Formula & Method & Remark & Electronic reaction energy [eV] & Reaction free energy with each gas at 1 bar (200 °C) [eV] & Reaction free energy with each gas at 1 bar (300 °C) [eV] & Reaction free energy with each gas at 1 bar (400 °C) [eV] \\
\hline
the reaction MoCl5(g) + 5/3 (CH3)3CNH2(g) → Mo(s) + 5/3 CH3C(CH2)CH3(g) + 5/6 N2(g) + 5 HCl(g) & RPBE//rev-vdW-DF2 & this method missed its lab check, putting depositions too far uphill & 2.41 & -1.47 & -2.15 & -2.82 \\